Relaxed structures from a DFT study of an O vacancy near the interface of Al2SiO5 on GaN(0001)

They can include metastable forms and reference structures, such as a clean host or a free molecule. Learned potentials proposed many of the starting structures, and made any amorphous part.

A periodic cell (Al30Ga75H4N75O75Si15, charge +2), relaxed in HSE06:
274
Lattice="11.4785 0 0 -0.4415 11.47 0 0.5053 -0.5656 23.5528" pbc="T T T"
N 5.759 3.245 0.05
N 2.713 3.966 0.035
N 10.302 7.848 0.039
N 1.016 10.144 0.03
N 3.588 0.941 0.088
N 0.44 1.684 0.054
N 8.055 5.557 0.096
N 7.251 8.676 0.092
N 9.38 10.892 0.115
Ga 3.676 7.56 0.451
Ga 8.457 0.72 0.621
Ga 10.641 3.016 0.612
Ga 7.584 3.751 0.638
Ga 1.405 5.296 0.555
Ga 9.884 6.014 0.584
Ga 6.718 6.876 0.618
Ga 0.609 8.329 0.608
Ga 2.827 10.557 0.596
Ga 5.345 1.46 0.709
Ga 2.219 2.207 0.684
Ga 4.46 4.572 0.66
Ga 8.974 9.087 0.74
Ga 5.849 9.854 0.653
Ga -0.318 11.386 0.711
N 1.418 5.287 2.53
N 3.624 7.559 2.481
N 8.466 0.686 2.571
N 5.376 1.449 2.621
N 2.277 2.198 2.614
N 10.66 2.979 2.574
N 7.581 3.738 2.573
N 4.492 4.51 2.593
N 9.818 6.034 2.554
N 6.719 6.814 2.578
N 0.568 8.322 2.555
N 5.838 9.873 2.601
N 2.758 10.613 2.564
N -0.346 11.375 2.634
N 8.954 9.095 2.658
Ga 6.709 0.173 3.247
Ga 3.604 0.917 3.241
Ga 0.507 1.704 3.238
Ga 8.905 2.469 3.224
Ga 5.815 3.244 3.23
Ga 2.723 4 3.203
Ga 11.135 4.763 3.189
Ga 8.043 5.535 3.192
Ga 4.943 6.306 3.181
Ga 1.889 7.05 3.19
Ga 10.283 7.804 3.218
Ga 7.162 8.587 3.226
Ga 4.067 9.325 3.189
Ga 0.999 10.101 3.22
Ga 9.359 10.888 3.251
N 11.131 4.744 5.147
N 4.939 6.278 5.141
N 6.706 0.167 5.196
N 3.61 0.919 5.191
N 0.519 1.688 5.192
N 8.907 2.453 5.176
N 5.819 3.223 5.176
N 2.73 3.978 5.162
N 8.033 5.51 5.152
N 1.864 7.042 5.151
N 10.259 7.807 5.173
N 7.148 8.574 5.18
N 4.058 9.331 5.154
N 0.974 10.105 5.176
N 9.351 10.878 5.194
Ga 11.562 -0.101 5.817
Ga 8.471 0.673 5.827
Ga 5.374 1.441 5.811
Ga 2.288 2.2 5.813
Ga 10.675 2.968 5.794
Ga 7.583 3.73 5.798
Ga 4.492 4.502 5.789
Ga 1.415 5.258 5.781
Ga 9.803 6.016 5.767
Ga 6.699 6.782 5.78
Ga 3.631 7.548 5.788
Ga 0.548 8.32 5.798
Ga 8.919 9.08 5.79
Ga 5.816 9.841 5.806
Ga 2.74 10.598 5.814
N 1.415 5.245 7.74
N 9.798 6.002 7.719
N 6.687 6.763 7.738
N 3.635 7.531 7.736
N 8.912 9.07 7.748
N 11.541 -0.111 7.786
N 8.468 0.662 7.79
N 5.367 1.435 7.77
N 2.283 2.184 7.785
N 10.671 2.957 7.754
N 7.576 3.709 7.763
N 4.488 4.48 7.751
N 0.548 8.327 7.76
N 5.808 9.835 7.768
N 2.733 10.59 7.778
Ga 11.127 4.741 8.348
Ga 8.026 5.505 8.335
Ga 10.248 7.788 8.323
Ga 6.687 0.155 8.373
Ga 3.612 0.898 8.399
Ga 0.504 1.677 8.381
Ga 8.913 2.452 8.388
Ga 5.802 3.218 8.397
Ga 2.735 3.977 8.389
Ga 4.926 6.25 8.406
Ga 1.878 7.031 8.351
Ga 7.143 8.544 8.357
Ga 4.045 9.296 8.412
Ga 0.967 10.117 8.418
Ga 9.332 10.836 8.418
N 6.668 0.16 10.335
N 11.135 4.737 10.316
N 8.031 5.503 10.288
N 1.887 7.027 10.285
N 10.267 7.76 10.259
N 7.134 8.519 10.302
N 3.601 0.884 10.374
N 0.483 1.672 10.352
N 8.92 2.458 10.372
N 5.797 3.211 10.38
N 2.725 3.969 10.375
N 4.915 6.208 10.377
N 4.037 9.263 10.373
N 0.946 10.151 10.418
N 9.284 10.819 10.423
Ga 0.543 8.299 10.819
Ga 8.409 0.679 10.94
Ga 2.263 2.172 10.891
Ga 7.578 3.748 10.907
Ga 1.417 5.282 10.898
Ga 9.793 6.006 10.856
Ga 6.677 6.749 10.912
Ga 5.816 9.81 10.881
Ga 11.478 -0.089 11.004
Ga 5.348 1.411 10.954
Ga 10.684 2.979 10.956
Ga 8.901 8.964 10.981
Ga 4.471 4.457 11.072
Ga 3.615 7.488 11.088
Ga 2.761 10.556 11.05
H 9.089 8.535 12.468
O 0.829 8.219 12.603
O 9.711 5.589 12.742
O 6.76 6.412 12.734
O 5.954 9.822 12.675
O 2.208 2.037 12.762
O 7.548 3.767 12.806
O 1.217 5.432 12.807
O 11.077 0.365 12.868
O 8.208 0.974 12.856
O 5.368 1.646 12.87
O 11.071 3.159 12.861
O 3.623 7.054 12.886
O 3.188 10.506 12.85
O 4.181 4.023 13.004
Al 11.167 4.842 13.413
Al 0.559 1.793 13.523
Al 6.993 2.171 13.464
Al 8.106 5.392 13.508
Al 3.793 2.087 13.668
Al 9.504 0.131 13.774
Al 2.306 6.448 13.788
O 8.238 9.964 13.959
Si 0.591 8.627 14.096
Si 6.567 10.001 14.092
Al 6.271 7.018 14.36
Si 2.719 10.637 14.351
Si 4.338 4.561 14.54
O 1.181 10.075 14.46
O 10.623 8.218 14.644
O 3.099 0.761 14.739
O 8.059 6.891 14.67
Al 8.919 8.439 14.812
O 5.534 5.534 14.913
O 1.441 7.487 14.945
O 6.033 8.667 15.002
O 6.547 -0.354 15.143
O 6.812 2.603 15.117
O 2.928 5.262 15.072
O 11.181 5.389 15.134
O 0.768 1.965 15.196
O 4.219 3.038 15.246
O 8.731 4.352 15.22
O 9.754 0.788 15.287
O 3.574 10.061 15.655
Si 9.964 4.987 16.143
Al 1.955 1.287 16.187
Si 7.705 3.352 16.177
Al 0.176 7.079 16.284
O 8.808 9.189 16.312
Al 5.43 10.022 16.367
O 1.626 -0.369 16.931
Al 9.693 1.05 16.924
Al 2.535 4.921 16.864
O 9.843 6.396 16.946
Al 4.403 2.622 17.094
O 10.299 3.766 17.07
O 11.482 8.574 17.133
O 3.422 1.215 17.245
O 8.244 2.099 17.155
O 1.714 3.401 17.248
O 7.13 4.461 17.162
O 1.547 6.332 17.316
Al 2.973 10.783 17.283
O 4.142 4.363 17.456
O 6.722 9.744 17.674
O 4.112 7.17 17.806
Si 8.347 9.579 17.751
O 4.574 10.635 17.849
O 6.837 6.983 17.898
Si 0.658 9.804 17.852
Al 11.646 3.168 17.982
O 9.413 -0.353 18.087
O 11.052 1.486 18.052
Al 5.756 4.534 18.243
O 2.21 9.291 18.179
O 5.769 2.686 18.305
Al 8.572 6.808 18.315
Al 2.488 7.497 18.417
Al 7.327 1.877 18.723
Si 5.46 7.207 18.706
O 8.803 8.477 18.813
O 11.365 10.386 19.098
Al 5.708 10.326 19.175
Al 10.7 0.188 19.259
O 7.077 0.325 19.331
O 8.881 5.399 19.334
O 11.219 3.943 19.507
O 5.501 5.721 19.538
O 5.24 8.577 19.586
O 8.667 2.684 19.692
Si 9.591 4.087 19.846
O 2.115 6.985 20.009
O 10.579 0.933 20.901
O 5.371 10.468 21.107
O 2.378 4.747 21.239
O 1.683 -0.357 21.323
O 4.605 2.433 21.343
O 1.41 2.57 21.279
O 6.565 4.164 21.33
O 9.387 7.576 21.324
O 2.997 9.149 21.334
O 9.883 3.757 21.446
O 11.549 5.972 21.351
Si 2.572 6.369 21.423
O 4.168 6.753 21.446
O 6.488 7.472 21.396
O 0.335 8.608 21.426
O 7.917 10.139 21.376
Al 9.227 2.053 21.522
Al 0.37 4.224 21.456
Al 5.763 5.842 21.484
Al 4.705 8.612 21.453
O 7.301 1.449 21.553
Si 7.147 -0.319 21.747
Al 3.046 3.19 21.741
Al 0.772 1.014 21.751
Si 10.873 7.342 21.82
Al 7.928 8.358 21.76
Si 1.559 9.615 21.802
Si 6.111 2.724 21.878
H 4.116 0.383 22.621
H 8.576 4.95 22.632
H 9.863 10.287 22.649
N 2.348 6.525 23.283
N 9.372 1.908 23.438
N 7.154 -0.341 23.517
N 11.676 4.169 23.455
N 5.523 5.694 23.478
N 4.671 8.78 23.459

A periodic cell (Al30Ga75H4N75O75Si15, charge +1, net moment 1 μB), relaxed in HSE06:
274
Lattice="11.4785 0 0 -0.4415 11.47 0 0.5053 -0.5656 23.5528" pbc="T T T"
N 3.595 0.968 0.045
N 1.009 10.176 0.046
N 0.473 1.704 0.064
N 2.703 4.007 0.088
N 8.084 5.592 0.078
N 10.302 7.879 0.076
N 7.259 8.659 0.077
N 9.394 10.912 0.088
Ga 8.469 0.762 0.502
Ga 5.391 1.536 0.504
Ga 7.576 3.773 0.54
Ga 3.647 7.583 0.505
Ga 10.688 3.039 0.646
Ga 4.518 4.556 0.578
Ga 1.436 5.349 0.629
Ga 9.878 6.05 0.626
Ga 6.702 6.871 0.622
Ga 5.853 9.874 0.564
Ga 2.831 10.595 0.59
Ga 2.251 2.236 0.691
Ga 0.605 8.369 0.653
Ga 8.961 9.12 0.737
Ga -0.316 11.418 0.72
N 8.48 0.723 2.487
N 5.405 1.48 2.488
N 7.606 3.772 2.515
N 3.623 7.597 2.524
N 5.854 9.915 2.536
N 0.105 -0.058 2.642
N 2.298 2.228 2.62
N 10.692 3.013 2.597
N 4.519 4.529 2.555
N 1.434 5.33 2.586
N 9.831 6.073 2.582
N 6.732 6.843 2.585
N 0.571 8.366 2.593
N 2.765 10.652 2.561
N 8.96 9.134 2.655
Ga 6.723 0.219 3.168
Ga 3.652 0.958 3.193
Ga 0.534 1.735 3.247
Ga 8.915 2.501 3.176
Ga 5.841 3.262 3.162
Ga 2.758 4.032 3.189
Ga 11.15 4.8 3.213
Ga 8.051 5.557 3.179
Ga 4.95 6.324 3.157
Ga 1.896 7.097 3.227
Ga 10.286 7.848 3.235
Ga 7.164 8.627 3.201
Ga 4.087 9.37 3.169
Ga 1.013 10.146 3.233
Ga 9.36 10.932 3.228
N 6.728 0.208 5.137
N 8.927 2.489 5.142
N 5.841 3.256 5.131
N 8.054 5.55 5.145
N 4.95 6.317 5.127
N 4.078 9.376 5.144
N 3.64 0.959 5.163
N 0.542 1.723 5.201
N 2.748 4.018 5.157
N 11.146 4.787 5.169
N 1.874 7.09 5.18
N 10.275 7.854 5.187
N 7.164 8.62 5.164
N 0.992 10.146 5.189
N 9.369 10.919 5.182
Ga 11.58 -0.064 5.822
Ga 8.485 0.715 5.796
Ga 5.404 1.478 5.774
Ga 2.317 2.237 5.797
Ga 10.69 3.004 5.784
Ga 7.604 3.766 5.765
Ga 4.516 4.539 5.76
Ga 1.436 5.301 5.787
Ga 9.819 6.065 5.779
Ga 6.711 6.823 5.754
Ga 3.648 7.591 5.785
Ga 0.561 8.365 5.823
Ga 8.932 9.123 5.79
Ga 5.835 9.893 5.781
Ga 2.762 10.642 5.806
N 5.4 1.473 7.738
N 10.695 2.996 7.748
N 7.607 3.757 7.732
N 4.506 4.532 7.724
N 1.432 5.299 7.746
N 9.826 6.065 7.737
N 6.702 6.811 7.712
N 3.644 7.579 7.74
N 5.827 9.888 7.747
N 11.569 -0.076 7.801
N 8.494 0.705 7.762
N 2.308 2.226 7.78
N 0.566 8.374 7.787
N 8.935 9.113 7.755
N 2.749 10.632 7.782
Ga 5.826 3.269 8.343
Ga 11.147 4.785 8.347
Ga 8.045 5.561 8.316
Ga 7.155 8.589 8.337
Ga 6.723 0.199 8.362
Ga 3.648 0.942 8.376
Ga 0.526 1.717 8.376
Ga 8.933 2.493 8.371
Ga 2.753 4.03 8.37
Ga 4.946 6.303 8.392
Ga 1.89 7.081 8.387
Ga 10.277 7.848 8.376
Ga 4.07 9.34 8.409
Ga 9.351 10.885 8.414
Ga 0.992 10.149 8.453
N 6.725 0.208 10.331
N 5.816 3.276 10.299
N 11.153 4.775 10.309
N 8.056 5.573 10.259
N 1.893 7.073 10.332
N 10.31 7.838 10.339
N 7.138 8.567 10.269
N 3.654 0.935 10.353
N 0.509 1.707 10.366
N 8.942 2.502 10.353
N 2.734 4.025 10.352
N 4.933 6.276 10.362
N 4.062 9.306 10.371
N 9.314 10.872 10.41
N 0.98 10.176 10.487
Ga 2.305 2.22 10.836
Ga 7.59 3.813 10.848
Ga 5.417 1.483 10.9
Ga 10.699 3.026 10.947
Ga 1.42 5.318 10.94
Ga 9.818 6.059 10.858
Ga 6.699 6.804 10.92
Ga 5.841 9.858 10.878
Ga 11.495 -0.061 11.01
Ga 8.464 0.729 10.975
Ga 4.499 4.521 11.01
Ga 0.593 8.334 10.976
Ga 8.886 9.03 10.989
Ga 3.635 7.53 11.123
Ga 2.814 10.614 11.052
H 8.843 8.711 12.487
O 2.289 2.057 12.717
O 7.545 3.848 12.701
O 9.753 5.695 12.711
O 6.756 6.469 12.736
O 5.977 9.874 12.673
O 5.513 1.772 12.79
O 1.133 5.496 12.835
O 1.035 8.214 12.815
O 3.285 10.557 12.836
O 11.107 0.386 12.906
O 8.376 1.055 12.899
O 11.119 3.165 12.884
O 4.198 4.121 12.887
O 3.544 7.088 12.915
Al 0.652 1.79 13.406
Al 7.145 2.281 13.429
Al 3.938 2.239 13.514
Al 11.11 4.85 13.475
Al 8.137 5.472 13.5
Al 2.069 6.723 13.764
Al 9.576 0.149 13.906
Si 6.455 10.067 14.139
O 8.112 10.14 14.132
Si 0.502 8.86 14.217
O 10.423 9.004 14.237
Si 2.857 10.767 14.338
Si 4.167 4.758 14.414
Al 6.274 7.064 14.392
O 1.291 10.273 14.446
O 8.064 7.073 14.627
O 3.505 0.888 14.683
Al 8.86 8.619 14.842
O 8.701 4.5 14.855
O 5.441 5.597 14.853
O 2.833 5.497 15.032
O 5.955 8.719 15.031
O 0.997 1.612 15.099
O 7.137 2.341 15.112
O 3.836 3.215 15.069
O 0.996 7.553 15.127
O 6.359 -0.308 15.169
O 11.188 5.147 15.264
O 10.075 0.61 15.55
O 3.526 10.022 15.671
Al 2.612 1.987 15.935
Si 9.738 4.679 16
Al 0.445 0.366 16.263
Al 5.323 10.079 16.416
Al 0.091 6.633 16.541
O 8.784 9.104 16.455
Si 6.608 2.479 16.596
O -0.042 10.168 16.62
O 10.059 3.233 16.734
O 1.697 3.312 16.837
Al 2.7 4.835 16.857
O 9.705 6.019 16.943
O 2.282 0.541 16.989
Al 9.417 1.281 17.061
O 6.649 3.942 17.239
Al 2.772 10.543 17.266
O 1.571 6.079 17.358
O 7.715 1.568 17.515
Al 11.642 3.054 17.63
O 4.027 7.078 17.671
O 6.632 9.862 17.724
O 11.201 1.276 17.823
O 3.959 4.196 17.789
O 6.776 6.872 17.783
O 11.242 7.834 17.765
Si 0.259 9.322 17.94
Si 8.261 9.566 17.859
O 4.381 10.657 17.927
O 1.95 9.123 17.974
O 9.347 -0.363 18.237
Al 8.486 6.692 18.269
Al 2.421 7.342 18.355
Al 5.493 4.176 18.558
Si 5.38 7.04 18.582
O 8.607 8.379 18.881
O 11.293 4.042 18.986
Al 5.54 10.153 19.214
O 11.316 10.195 19.204
Al 10.745 0.084 19.267
O 8.867 5.286 19.294
Al 7.486 1.776 19.373
O 9.142 2.529 19.421
O 5.135 8.418 19.464
O 6.162 2.882 19.618
Si 9.799 4.054 19.62
O 5.418 5.692 19.557
O 7.095 0.084 19.887
O 2.102 7.002 19.985
O 10.69 0.9 20.884
O 5.302 10.179 21.116
O 10.198 3.783 21.23
O 1.753 -0.336 21.316
O 7.636 1.96 21.313
O 1.421 2.613 21.326
O 2.335 4.775 21.314
O 9.394 7.344 21.343
O 8.006 9.905 21.324
O 4.603 2.617 21.424
O 0.289 6.058 21.45
Si 2.44 6.413 21.448
O 6.383 7.533 21.425
O 2.926 9.063 21.352
Al 9.435 2.14 21.514
Si 6.221 2.966 21.505
O 6.685 4.502 21.502
Al 5.681 5.921 21.503
O 4.067 6.734 21.498
Al 4.641 8.504 21.474
O 0.243 8.679 21.471
Si 6.74 10.875 21.489
Al 0.489 4.274 21.637
Al 7.947 8.191 21.734
Al 0.84 1.028 21.758
Al 3.058 3.251 21.793
Si 1.53 9.625 21.822
Si 10.887 7.346 21.869
H 4.056 0.405 22.579
H 8.55 5.048 22.612
H 9.912 10.265 22.625
N 7.195 -0.292 23.265
N 9.469 1.969 23.414
N 6.323 2.726 23.414
N 2.324 6.566 23.354
N 11.696 4.214 23.54
N 5.484 5.753 23.536
N 4.642 8.79 23.485

A periodic cell (Al30Ga75H4N75O75Si15, charge +1, net moment 1 μB), relaxed in HSE06:
274
Lattice="11.4785 0 0 -0.4415 11.47 0 0.5053 -0.5656 23.5528" pbc="T T T"
N 3.579 0.93 0.037
N 0.985 10.138 0.048
N 0.463 1.67 0.073
N 2.695 3.968 0.094
N 8.07 5.553 0.08
N 10.279 7.849 0.068
N 7.232 8.611 0.059
N 9.373 10.874 0.082
Ga 8.45 0.722 0.505
Ga 5.378 1.495 0.495
Ga 3.634 7.544 0.537
Ga 7.566 3.737 0.558
Ga 4.508 4.517 0.583
Ga 1.414 5.301 0.634
Ga 9.869 6.011 0.621
Ga 6.695 6.828 0.637
Ga 5.84 9.837 0.566
Ga 2.808 10.562 0.598
Ga 2.239 2.198 0.7
Ga 10.68 3.007 0.659
Ga 0.581 8.334 0.662
Ga 8.935 9.084 0.732
Ga -0.34 11.384 0.726
N 8.464 0.69 2.484
N 5.393 1.448 2.477
N 7.592 3.741 2.521
N 3.612 7.563 2.531
N 5.841 9.884 2.53
N 2.287 2.195 2.622
N 10.681 2.982 2.601
N 4.509 4.498 2.551
N 1.421 5.296 2.584
N 9.82 6.041 2.575
N 6.72 6.811 2.588
N 0.557 8.334 2.593
N 8.943 9.103 2.646
N 2.751 10.62 2.559
N -0.353 11.382 2.642
Ga 6.709 0.19 3.173
Ga 3.641 0.927 3.199
Ga 8.903 2.468 3.183
Ga 5.828 3.229 3.17
Ga 2.747 4.001 3.196
Ga 11.137 4.77 3.221
Ga 8.042 5.526 3.188
Ga 4.941 6.289 3.17
Ga 1.88 7.064 3.233
Ga 10.269 7.817 3.237
Ga 7.151 8.596 3.208
Ga 4.074 9.342 3.177
Ga 0.997 10.117 3.239
Ga 9.344 10.901 3.232
Ga 0.522 1.704 3.255
N 6.716 0.185 5.135
N 8.916 2.463 5.143
N 5.83 3.229 5.131
N 8.044 5.524 5.145
N 4.943 6.288 5.128
N 4.068 9.351 5.142
N 3.63 0.934 5.16
N 0.532 1.699 5.201
N 2.74 3.992 5.156
N 11.136 4.761 5.168
N 1.863 7.062 5.179
N 10.263 7.829 5.183
N 7.152 8.595 5.161
N 0.981 10.123 5.187
N 9.356 10.896 5.179
Ga 11.567 -0.086 5.829
Ga 8.473 0.691 5.806
Ga 5.391 1.454 5.785
Ga 2.306 2.212 5.806
Ga 10.68 2.979 5.793
Ga 7.593 3.74 5.774
Ga 4.506 4.511 5.772
Ga 1.426 5.271 5.794
Ga 9.81 6.038 5.783
Ga 6.703 6.798 5.763
Ga 3.64 7.565 5.786
Ga 0.551 8.341 5.824
Ga 8.922 9.102 5.794
Ga 5.825 9.87 5.785
Ga 2.75 10.62 5.811
N 5.384 1.457 7.742
N 10.687 2.978 7.748
N 7.596 3.738 7.734
N 4.499 4.51 7.729
N 1.427 5.271 7.745
N 9.819 6.04 7.731
N 6.698 6.793 7.713
N 3.642 7.556 7.731
N 8.928 9.098 7.749
N 5.822 9.87 7.741
N 11.557 -0.09 7.798
N 8.481 0.688 7.767
N 2.297 2.207 7.778
N 0.561 8.355 7.781
N 2.739 10.616 7.778
Ga 8.04 5.541 8.322
Ga 7.151 8.573 8.342
Ga 6.705 0.183 8.37
Ga 3.631 0.925 8.393
Ga 0.518 1.701 8.393
Ga 8.927 2.478 8.381
Ga 5.818 3.249 8.363
Ga 2.748 4.004 8.388
Ga 11.142 4.763 8.358
Ga 4.943 6.281 8.399
Ga 1.889 7.055 8.376
Ga 10.267 7.826 8.364
Ga 4.063 9.321 8.398
Ga 9.343 10.869 8.426
Ga 0.979 10.138 8.456
N 6.694 0.199 10.331
N 5.812 3.263 10.316
N 11.153 4.763 10.317
N 8.056 5.56 10.261
N 1.9 7.049 10.31
N 10.3 7.819 10.309
N 7.141 8.56 10.27
N 4.061 9.289 10.343
N 3.627 0.92 10.363
N 0.5 1.7 10.366
N 8.938 2.498 10.354
N 2.737 4.003 10.364
N 4.94 6.257 10.364
N 9.303 10.867 10.416
N 0.963 10.171 10.479
Ga 5.382 1.473 10.927
Ga 2.286 2.205 10.889
Ga 7.589 3.804 10.863
Ga 1.428 5.3 10.941
Ga 9.818 6.049 10.861
Ga 6.704 6.797 10.92
Ga 0.585 8.317 10.917
Ga 5.83 9.845 10.877
Ga 11.481 -0.054 11.047
Ga 8.436 0.724 10.961
Ga 10.697 3.013 10.978
Ga 4.495 4.508 11.041
Ga 8.892 9.02 10.991
Ga 2.805 10.588 11.047
Ga 3.639 7.524 11.101
H 8.937 8.663 12.482
O 7.545 3.867 12.72
O 9.766 5.698 12.72
O 6.799 6.497 12.74
O 1.013 8.145 12.724
O 5.995 9.801 12.668
O 5.439 1.803 12.795
O 2.245 2.083 12.76
O 1.191 5.458 12.848
O 3.348 10.439 12.794
O 11.068 0.428 12.913
O 8.276 1.073 12.851
O 11.101 3.183 12.894
O 4.187 4.172 12.925
O 3.592 7.1 12.896
Al 7.071 2.298 13.414
Al 0.622 1.812 13.522
Al 11.139 4.865 13.472
Al 8.153 5.484 13.52
Al 3.863 2.194 13.629
Al 2.143 6.691 13.742
Al 9.505 0.253 13.89
O 8.152 10.146 14.042
Si 0.571 8.822 14.123
Si 6.498 10.086 14.112
O 10.508 8.899 14.342
O 1.323 10.227 14.32
Si 2.887 10.738 14.281
Si 4.267 4.79 14.438
Al 6.322 7.127 14.373
O 3.507 0.81 14.64
O 8.094 7.132 14.649
Al 8.896 8.678 14.841
O 8.69 4.567 14.927
O 5.524 5.657 14.879
O 6.407 -0.271 15.128
O 6.983 2.441 15.088
O 4.036 3.257 15.139
O 2.949 5.55 15.095
O 1.155 7.564 15.052
O 5.988 8.762 15.051
O 0.856 1.795 15.2
O 11.189 5.276 15.249
O 9.723 0.847 15.46
O 3.536 10.03 15.676
Si 9.767 4.807 16.025
Al 0.125 6.808 16.435
O 8.833 9.328 16.402
Al 5.343 10.136 16.376
Al 1.116 0.854 16.559
Si 6.637 2.535 16.605
Al 3.365 2.653 16.745
O 10.107 3.406 16.826
O 0.903 10.625 16.796
Al 9.458 1.397 17.026
O 1.794 3.61 16.97
Al 2.842 5.223 16.963
O 9.755 6.157 16.97
O 2.801 1.051 17.248
Al 2.788 10.687 17.229
O 6.692 3.991 17.267
O 1.5 6.276 17.427
O 11.258 8.242 17.362
O 7.711 1.608 17.501
Al 11.707 3.272 17.654
O 4.027 4.002 17.724
O 3.927 6.691 17.689
O 6.665 9.88 17.729
O 11.358 1.422 17.845
O 6.757 6.829 17.795
Si 8.311 9.659 17.834
Si 0.503 9.506 17.929
O 4.422 10.692 17.895
O 9.387 -0.254 18.245
O 2.126 9.147 18.181
Al 8.489 6.713 18.261
Al 2.45 7.414 18.482
Al 5.582 4.114 18.606
Si 5.355 6.927 18.561
O 8.642 8.41 18.798
O 11.328 4.093 19.124
O 11.332 10.304 19.13
Al 10.784 0.213 19.24
Al 5.527 10.086 19.163
O 8.849 5.272 19.262
O 4.97 8.339 19.278
Al 7.528 1.726 19.367
O 9.179 2.508 19.358
O 6.177 2.807 19.619
Si 9.78 4.046 19.63
O 5.374 5.607 19.558
O 7.087 0.055 19.906
O 2.071 6.973 20.056
O 10.691 0.913 20.904
O 5.327 10.05 21.044
O 1.734 -0.37 21.32
O 7.668 1.968 21.3
O 1.422 2.575 21.319
O 10.131 3.77 21.255
O 2.325 4.735 21.317
O 9.377 7.3 21.319
O 6.349 7.505 21.347
O 8.011 9.842 21.315
O 4.604 2.613 21.412
O 2.912 9.046 21.37
Si 6.232 2.932 21.517
O 6.677 4.476 21.484
Al 5.664 5.885 21.539
O 0.276 6.025 21.47
Si 2.418 6.364 21.504
O 4.05 6.694 21.506
Al 4.597 8.459 21.529
O 0.218 8.653 21.452
Si 6.737 10.798 21.462
Al 9.438 2.121 21.565
Al 0.462 4.234 21.595
Al 7.923 8.136 21.724
Al 0.836 1 21.774
Al 3.05 3.215 21.805
Si 1.506 9.594 21.829
Si 10.867 7.316 21.865
H 4.028 0.366 22.572
H 8.535 5.003 22.615
H 9.89 10.229 22.618
N 7.172 -0.338 23.234
N 9.457 1.931 23.442
N 6.318 2.689 23.405
N 2.311 6.527 23.372
N 11.683 4.172 23.521
N 5.474 5.721 23.536
N 4.624 8.75 23.492
